Computed values

formula  symmetry  system  theory  remark  ΔE‡(NH3* dissociation, RPBE) [eV]  DFT-RPBE transition state energy for dissociative chemisorption of NH3 [eV]
HfZrO  P2_1/c  (011)-oriented surface  RPBE  on (011), next to Hf  0.68  -0.08